Simulation summary

HISS run on near-interface Sn_Ga plus H in an a-Al2O3/a-InGa3Zn2O8 stack, at a depth of 2.2 Å in amorphous InGa3Zn2O8 from interface 1 (remark: one site in one model; not checked against measurements) finished: binding energy (positive if bound) relative to a free H atom (Fermi level at the VBM of amorphous InGa3Zn2O8) = 5.95 eV, binding energy (positive if bound) relative to a free H atom (Fermi level at mid-gap of amorphous InGa3Zn2O8) = 4.04 eV, binding energy (positive if bound) relative to a free H atom (Fermi level at the CBM of amorphous InGa3Zn2O8) = 2.14 eV